Q: What does r2SCAN give for orthorhombic strontium hafnium oxide [No. 62]?
A: The G-modulus is 96.6 GPa, the tensile modulus is 243 GPa, the Poisson's ratio (μ) is 0.26, the ρ is 7.64 g/cm³, the bulk modulus under hydrostatic loading is 167 GPa and the universal anisotropic index is 0.03.
Experimentally, SrHfO3 (Pnma) has a shear modulus of 87.9 GPa (orthorhombic perovskite, ceramic, 298 K, 91% dense, ultrasonic pulse-echo), a Young's modulus of 194 GPa (perovskite) and a density of 7.6 g/cm³ (orthorhombic perovskite).

Q: What does r²SCAN+rVV10 give for Na3LiTe2 [P-4m2]?
A: The m$_e$* (DOS) is 0.25 m0, the conduction-band effective DOS at room temperature is 3.1e+18 cm⁻³, the spacing of the two lowest CBs is 0.32 eV, the hole effective mass is 1.5 m0, the m$_h$* (DOS) is 5.0 m0 and the hole effective density of states (Nv) at room temperature is 2.8e+20 cm⁻³.

Task: estimate the r2SCAN result for TiCoNiGa [No. 216].
Answer: μ$_{0M}$ 0.47 T and spin polarization of the density of states at the Fermi level 90 %

Task: estimate the r²SCAN+rVV10 result for Tl$_3$Ce$_3$InS$_8$ [No. 166].
Answer: ħω_p 0.15 eV, root mean square (RMS) electron velocity on the Fermi surface 0.12 ×10⁵ m/s, λ × ρ$_0$ 343 ×10⁻¹⁶ Ω m², min. plasma freq. 0.05 eV, maximum plasma energy ħω_p 0.17 eV and figure of merit ρλ along the optimal transport axis 254 ×10⁻¹⁶ Ω m²

Q: What does r²SCAN+rVV10 give for Rb$_2$Sc$_2$ZrS$_6$ [No. 12]?
A: The electron effective mass along b is 0.60 m0, the electron mass 2° off the a-axis is 0.67 m0 and the electron m* at 2° relative to the a–b plane normal is 1.8 m0.

Q: What does r²SCAN+rVV10 give for AuSnSe2 [R-3m]?
A: The ε$_2$^inter(3 eV) is 5.6 and the ε$_2$^inter(5 eV) is 9.4.

Task: estimate the r2SCAN result for CaAu$_2$ZnAl [No. 119].
Answer: ε$_2$^inter(0.5 eV) 79, ε$_2$^inter(0.75 eV) 33, ε$_2$^inter(1 eV) 32, ε$_2$^inter(1.25 eV) 27, ε$_2$^inter(1.5 eV) 21 and ε$_2$^inter(2 eV) 12

Q: What does r2SCAN give for SrMgAu2Al [I-4m2]?
A: The enthalpy of formation is -0.68 eV/atom.

Q: What does r2SCAN give for Nb6RhSn [Pm-3]?
A: The shortest Nb–Nb distance is 2.53 Å, the minimum niobium–rhodium bond distance d$_{min}$ is 2.90 Å and the minimum niobium–tin bond distance d$_{min}$ is 2.94 Å.

Task: estimate the HSE06 result for Li3GaSiO5 [Pna21].
Answer: calculated E$_{gap}$ 5.74 eV

Task: estimate the r2SCAN result for Sr$_2$Ru$_2$Ge$_2$C [No. 12].
Answer: volume per atom 20.4 A^3/atom

Q: What does r2SCAN give for Co$_6$RhIr [No. 187]?
A: The shortest Co–Co distance is 2.49 Å, the minimum cobalt–iridium bond distance d$_{min}$ is 2.56 Å and the minimum cobalt–rhodium bond distance d$_{min}$ is 2.56 Å.

Task: estimate the r2SCAN result for BiPt2O4 [I41/a].
Answer: single-crystal elastic constant C16 32.6 GPa

Task: estimate the r²SCAN+U+rVV10 shifted to the HSE06 gap result for MnTiCl$_6$ [No. 162].
Answer: static index of refraction (electronic only) 1.99, clamped-ion dielectric permittivity ε(∞) 3.97, n(589 nm) 2.13, long-wavelength Δn 0.132, birefringence (λ = 589 nm) 0.176 and direct absorption onset at α = 1 μm⁻¹ 2.59 eV

Task: estimate the r2SCAN result for LaMgAuIn [No. 216].
Answer: G-modulus 13.5 GPa, tensile modulus 37.8 GPa, Poisson's ratio (μ) 0.40, ρ 8.03 g/cm³, bulk modulus under hydrostatic loading 64.1 GPa and universal anisotropic index 0.02

Q: What does r2SCAN give for BaRh(PO4)2 [C2/m]?
A: The B/G is 1.79, the compressional wave velocity is 5.39 km/s, the v$_t$ is 3.05 km/s, the mean sound speed is 3.39 km/s, the θ$_D$ is 424 K and the minimum lattice thermal conductivity is 1.1 W/(m K).